DFT results

With r2SCAN+rVV10, we obtain for PtGeS [Pca21] a density of 9.79 g/cm^3, a ΔE vs. competing phases of -221 meV/atom and an atomization energy per atom of 5.11 eV per atom.
With r2SCAN+U, we obtain for Ba₂MnO₄ [I4/mmm] a density of 6.38 g/cm^3 and a ΔE vs. competing phases of 27 meV/atom.
With r2SCAN, we obtain for La₃Sc₂Ga₃O₁₂ garnet a density of 5.67 g/cm^3, a ΔE vs. competing phases of -36 meV/atom and an atomization energy per atom of 6.35 eV per atom.
Calculations on Co₂Ti₁₀N₅I₃ [P4̄m2] with PBEsol yield a density of 5.23 g/cm^3, a ΔE vs. competing phases of 140 meV/atom and a DOS(EF) of 0.64 per eV per atom.
With r2SCAN+rVV10, we obtain for In₄P₂Te₃ [Imm2] a density of 5.38 g/cm^3, a ΔE vs. competing phases of 17 meV/atom and an atomization energy per atom of 3.17 eV per atom.
With r2SCAN+U, we obtain for Rh₁₁VO₁₈ [Pc] a density of 8.04 g/cm^3 and a ΔE vs. competing phases of 17 meV/atom.
Calculations on ZnGeSe₃ [C222₁] with r2SCAN+rVV10 yield a density of 5.04 g/cm^3, a ΔE vs. competing phases of 10 meV/atom and an atomization energy per atom of 3.27 eV per atom.
With r2SCAN, we obtain for Pt5AsSe3 [Pc] a density of 12.73 g/cm^3, a ΔE vs. competing phases of 5 meV/atom, an atomization energy per atom of 4.69 eV per atom and a DOS(EF) of 0.34 per eV per atom.
With r2SCAN, we obtain for OsB4 [P42/nmc] a density of 9.77 g/cm^3, a ΔE vs. competing phases of 96 meV/atom and an atomization energy per atom of 6.62 eV per atom.
Calculations on BiScCl6 [P-31c] with r2SCAN yield a density of 3.17 g/cm^3 and a ΔE vs. competing phases of 1 meV/atom.
With r2SCAN+U, we obtain for SrMn₂O₃ [Immm] a density of 5.18 g/cm^3 and a ΔE vs. competing phases of 12 meV/atom.
With r2SCAN, we obtain for AuSn₂P₃ [Cc] a density of 5.99 g/cm^3, a ΔE vs. competing phases of 56 meV/atom, an atomization energy per atom of 3.38 eV per atom and a DOS(EF) of 0.01 per eV per atom.
With r2SCAN+rVV10, we obtain for NbNOF6 [P42cm] a density of 3.02 g/cm^3, a ΔE vs. competing phases of 15 meV/atom and an atomization energy per atom of 4.66 eV per atom.
With r2SCAN, we obtain for Ta₂C [Pnnm] a density of 15.02 g/cm^3, a ΔE vs. competing phases of 44 meV/atom, an atomization energy per atom of 8.50 eV per atom and a DOS(EF) of 0.23 per eV per atom. When Ta2C (hexagonal) is measured, the density is 15 g/cm³ and the cohesive energy is 8.58 eV per atom (atomization energy from thermochemical data at 298 K).
Calculations on CoGaAs [F-43m] with r2SCAN yield a density of 7.66 g/cm^3, a ΔE vs. competing phases of 180 meV/atom, an atomization energy per atom of 3.60 eV per atom and a DOS(EF) of 0.48 per eV per atom.
Calculations on LiNbTeSe [P6₃mc] with r2SCAN yield a density of 6.18 g/cm^3, a ΔE vs. competing phases of 29 meV/atom and an atomization energy per atom of 4.19 eV per atom.
Calculations on HfBeAs [P6̄m2] with r2SCAN+rVV10 yield a density of 9.96 g/cm^3, a ΔE vs. competing phases of 369 meV/atom, an atomization energy per atom of 4.98 eV per atom and a DOS(EF) of 0.56 per eV per atom.
Calculations on PS₂ [P3̄m1] with rev-vdW-DF2 yield a density of 2.90 g/cm^3, a ΔE vs. competing phases of 96 meV/atom and a DOS(EF) of 0.37 per eV per atom.
With r2SCAN, we obtain for Sc₂Nb₃Cu [P4/mmm] a density of 6.43 g/cm^3, a ΔE vs. competing phases of 99 meV/atom, an atomization energy per atom of 5.21 eV per atom and a DOS(EF) of 1.07 per eV per atom.
Calculations on SrTi(BO₃)₂ [R3̄] with r2SCAN yield a density of 3.73 g/cm^3, a ΔE vs. competing phases of 2 meV/atom and an atomization energy per atom of 6.61 eV per atom.
Calculations on Cu₅Zn₃FeS₉ [P31m] with r2SCAN yield a density of 4.34 g/cm^3, a ΔE vs. competing phases of 37 meV/atom, an atomization energy per atom of 3.60 eV per atom and a DOS(EF) of 0.52 per eV per atom.
With r2SCAN, we obtain for ScGeO [P4/nmm] a density of 4.73 g/cm^3, a ΔE vs. competing phases of 88 meV/atom, an atomization energy per atom of 5.84 eV per atom and a DOS(EF) of 0.18 per eV per atom.
Calculations on AgIn₆Se₇ [R3̄] with PBEsol yield a density of 6.81 g/cm^3, a ΔE vs. competing phases of 23 meV/atom and a DOS(EF) of 0.29 per eV per atom.
With r2SCAN+rVV10, we obtain for Sr₂BiCoTi₂O₉ [P3c1] a density of 6.65 g/cm^3, a ΔE vs. competing phases of 47 meV/atom and an atomization energy per atom of 5.89 eV per atom.